Ga<sub>2</sub>Al<sub>4</sub>P<sub>2</sub>SbAs<sub>3</sub> (space group P1)
functional: HSE06
remark: doubtful: it includes the strain energy of another functional's geometry
energy of mixing from GaAl2PAs2 and GaAl2PSb2 in the Cm structure: 8.026 meV/atom

ordered InP<sub>0.5</sub>As<sub>0.5</sub> (space group R-3m), (11-20) facet, 3.9 Å film
functional: PBE
density of states within about 0.2 eV of the Fermi level: 0.303 states/eV per atom

ZrPtSi2 (space group Pmc21), (010) surface, 13.9 Å film
functional: r2SCAN
remark: doubtful: it includes the strain energy of another functional's geometry
surface energy: 2.45 J/m2

ordered Ga<sub>0.75</sub>Al<sub>0.25</sub>As (space group Amm2), neutral As antisite on the Al site, 32-atom cell, from the pure elements
functional: PBE
remark: doubtful: it includes the strain energy of another functional's geometry
defect formation energy: 2.40 eV

TiIrO4 (space group Cmmm)
functional: r2SCAN
density of states within about 0.2 eV of the Fermi level: 0.371 states/eV per atom

In<sub>3</sub>Al<sub>2</sub>GaSe<sub>6</sub> (space group Cm)
functional: LDA
calculated band gap: 0.92 eV

Pb2SSe (space group R-3m), (11-20) surface, 4.3 Å film
functional: HSE06
electron affinity: 2.94 eV

ordered TiGa<sub>0.5</sub>Al<sub>0.5</sub> (space group Pmmm), (110) facet, 4.6 Å film
functional: PBE
density of states within about 0.2 eV of the Fermi level: 1.637 states/eV per atom

Co3Cu2 (space group Immm), (001) surface, 12.6 Å film
functional: vdW-DF-cx
density of states within about 0.2 eV of the Fermi level: 1.033 states/eV per atom
spin polarisation near the Fermi level: -67.54 %
largest spin moment on one atom: 1.601 μB

δ3-molybdenum mononitride, substitutional O impurity at the N site (site 2 of 2), 1 in 16
functional: PBE
density of states within about 0.4 eV of the Fermi level: 0.379 states/eV per atom

ordered Ga<sub>0.6</sub>Al<sub>0.4</sub>P (space group Cm)
functional: PBE+D3(BJ)
remark: doubtful
mean electron mass: 0.36 m_e

inverse spinel magnesium gallate (space group Imma), neutral vacancy on the Ga sublattice (4-fold site), 28-atom cell
functional: r2SCAN+rVV10
net spin moment of the cell: 3 μB
largest spin moment on one atom: 0.596 μB

CuAuTe (space group Cmcm)
functional: PBEsol
calculated band gap: 0.00 eV

AlB2P3 (space group P3m1), neutral P-on-B antisite (site 2 of 2), 24-atom cell
functional: PBE
mean outward shift of the defect site's first shell of neighbours: 0.215 Å
largest shift of a host atom: 0.221 Å

Pb<sub>3</sub>Sn<sub>2</sub>S<sub>5</sub> (space group C2/m), (010) facet, 4.2 Å film
functional: PET-OMat-S (machine-learned potential)
surface energy: 0.13 J/m2

InGaPAs (space group P3m1), Si substituting for Ga (next to 4 As), 1 in 9
functional: PBE
remark: doubtful: it includes the strain energy of another functional's geometry
substitution energy: 1.28 eV